DFT results

A neutral vacant La site (Va$_\text{La}$) (10-fold site) in La$_{5}$Pd$_{5}$Zn$_{2}$ (C2/m) (36-atom cell, from the pure elements) was studied in vdW-DF (remark: doubtful: it includes the strain energy of another functional's geometry), where its defect formation enthalpy ΔH$_{f}$ equals 1.7 eV.
Neutral antisite Ti on the Al sublattice (Ti$_\text{Al}$) in Ti$_{2}$ZnAl (P4/mmm) (32-atom cell, from the pure elements) was studied in DFT-HSE06 (remark: doubtful: it includes the strain energy of another functional's geometry), where its defect formation enthalpy ΔH$_{f}$ equals 1.2 eV.
A neutral Ga vacancy in In2Ga2PAs3 (C2) (32-atom cell, from the pure elements) was studied in DFT-PBEsol (remark: doubtful), where its defect formation enthalpy ΔH$_{f}$ equals 3.3 eV.
A neutral O vacancy (site 2 of 4) in Li3AlGa2O6 (Cm) (36-atom cell, from the pure elements) was studied in SevenNet-l3i5 (machine-learned potential), where its defect formation enthalpy ΔH$_{f}$ equals 2.7 eV.
A neutral vacant Ti site (Va$_\text{Ti}$) (site 2 of 2) in Ti$_{3}$Rh$_{2}$NiGaAl$_{2}$ (Amm2) (27-atom cell, from the pure elements) was studied in PET-OMat-S (machine-learned potential), where its defect formation enthalpy ΔH$_{f}$ equals 2.6 eV.
Within DFT-HSE06, neutral antisite Nb on the Zn sublattice (Nb$_\text{Zn}$) in NbRh$_{2}$Zn (I4/mmm) (32-atom cell, from the pure elements) (remark: doubtful: it includes the strain energy of another functional's geometry) is found to have a defect formation enthalpy ΔH$_{f}$ of 1.2 eV.
Within DFT-r2SCAN, a neutral vacant Rh site (Va$_\text{Rh}$) in AgRhF$_{5}$ (C2/c) (28-atom cell, from the pure elements) is found to have a defect formation enthalpy ΔH$_{f}$ of 5.5 eV.
Within SevenNet-0 (machine-learned potential), a neutral vacant O site (Va$_\text{O}$) (next to 2 Ti and 1 Zr) in ZrTi$_{2}$GeO$_{8}$ (C222) (72-atom cell, from the pure elements) is found to have a defect formation enthalpy ΔH$_{f}$ of 3.6 eV.